Compound; Symmetry; Case; Theory; Lattice constant a [angstrom]; c lattice constant [angstrom]; Average distance from the dopant site to its 14 nearest neighbors [angstrom]; ΔV_atom/V_atom [%]
PdCuZnAl; P4mm; Ga substituting for Zn, 1 in 8; r²SCAN; 3.019; 5.893; 2.781; 0.293